Simulation summary

Mg8La (I4/mmm), (110) surface, 13.6 Å film / DFT-LDA / density of states within about 0.2 eV of the Fermi level 0.636 states/eV per atom
tetragonal CaCu4Zn4(101) surface (I4/m, No. 87), t_film = 15.1 Å / DFT (PBEsol) / density of states within about 0.2 eV of the Fermi level 0.418 states/eV per atom
orthorhombic V2Pt(001) surface (Fmmm, No. 69), t_film = 11.7 Å / DFT (PBEsol) / density of states within about 0.2 eV of the Fermi level 1.435 states/eV per atom
tetragonal SrRuRhP2 (I-4m2, No. 119) / DFT-LDA / density of states within about 0.2 eV of the Fermi level 0.353 states/eV per atom
hexagonal Sc6PtTe2(10-10) surface (P-62m, No. 189), t_film = 6.7 Å / DFT (PBEsol) / density of states within about 0.2 eV of the Fermi level 1.440 states/eV per atom
hexagonal ScS (P63/mmc, No. 194) / r2SCAN meta-GGA / density of states within about 0.2 eV of the Fermi level 0.539 states/eV per atom / mean Fermi velocity 4.325 10⁵ m/s
tetragonal PdCuZnAl(110) surface (P4mm, No. 99), t_film = 6.4 Å / r2SCAN meta-GGA (remark: doubtful) / density of states within about 0.2 eV of the Fermi level 0.377 states/eV per atom
monoclinic Ba2Ca3Ag2 (C2/m, No. 12) / DFT (PBEsol) / density of states within about 0.2 eV of the Fermi level 0.919 states/eV per atom / shear modulus (Hill average) 8.52 GPa / Young's modulus (Hill average) 22.51 GPa / Poisson's ratio (Hill average) 0.320 / longitudinal speed of sound in a polycrystal 2.838 km/s / transverse speed of sound in a polycrystal 1.459 km/s
tetragonal MgMo2Si2 (P4/mbm, No. 127) / HSE06 hybrid DFT / density of states within about 0.2 eV of the Fermi level 0.061 states/eV per atom
tetragonal HfTaC2(110) surface (P4/nmm, No. 129), t_film = 4.5 Å / SG4 / density of states within about 0.2 eV of the Fermi level 0.322 states/eV per atom
orthorhombic Pd3Te2 (Ibam, No. 72) / HSE06 hybrid DFT / density of states within about 0.2 eV of the Fermi level 0.468 states/eV per atom
tetragonal Sr2Cu2CoO2Se2(100) surface (I4/mmm, No. 139), t_film = 5.8 Å / r2SCAN meta-GGA / density of states within about 0.2 eV of the Fermi level 0.183 states/eV per atom / spin polarisation near the Fermi level -62.15 % / largest spin moment on one atom 2.519 μB
orthorhombic Pd3AuIn (Cmcm, No. 63) / DFT-LDA / density of states within about 0.2 eV of the Fermi level 0.454 states/eV per atom
orthorhombic Zr2CSi(100) surface (Pmn21, No. 31), t_film = 8.0 Å / TM / density of states within about 0.2 eV of the Fermi level 0.394 states/eV per atom
tetragonal Ti5PtZn2 (I4/mmm, No. 139) / DFT (PBEsol) / density of states within about 0.2 eV of the Fermi level 1.126 states/eV per atom / elastic constant C11 153.2 GPa / elastic constant C12 151.7 GPa / elastic constant C13 110.6 GPa / elastic constant C33 216.7 GPa / elastic constant C44 57.60 GPa
tetragonal Pd7GaAs2(100) surface (I4/mmm, No. 139), t_film = 7.9 Å / DFT (PBEsol) / density of states within about 0.2 eV of the Fermi level 0.413 states/eV per atom
WZnAl2 (I-4m2), (100) surface, 7.4 Å film / DFT (PBEsol) / density of states within about 0.2 eV of the Fermi level 0.492 states/eV per atom
rhombohedral Y2SbTe(11-20) surface (R-3m, No. 166), t_film = 4.3 Å / DFT (PBEsol) / density of states within about 0.2 eV of the Fermi level 0.704 states/eV per atom
TiIrGe (P-6m2), (11-20) surface, 6.4 Å film / optB88-vdW / density of states within about 0.2 eV of the Fermi level 0.837 states/eV per atom
tetragonal MgPd5Ag4 (P4/mmm, No. 123) / DFT (PBEsol) / density of states within about 0.2 eV of the Fermi level 0.289 states/eV per atom / shear modulus (Hill average) 36.32 GPa / Young's modulus (Hill average) 100.4 GPa / elastic constant C11 150.4 GPa / elastic constant C12 136.9 GPa / elastic constant C13 139.6 GPa
tetragonal Pb8Te(001) surface (I4/mmm, No. 139), t_film = 5.0 Å / r2SCAN meta-GGA (remark: doubtful) / density of states within about 0.2 eV of the Fermi level 0.189 states/eV per atom
tetragonal W2Mo (I4/mmm, No. 139) / HSE06 hybrid DFT / density of states within about 0.2 eV of the Fermi level 0.365 states/eV per atom / mean Fermi velocity 8.443 10⁵ m/s
tetragonal Sc2HfIn3(101) surface (P4/mmm, No. 123), t_film = 12.2 Å / DFT (PBEsol) / density of states within about 0.2 eV of the Fermi level 0.904 states/eV per atom
tetragonal TaCo4Al5(110) surface (P4/mmm, No. 123), t_film = 4.0 Å / vdW-DF-cx / density of states within about 0.2 eV of the Fermi level 1.088 states/eV per atom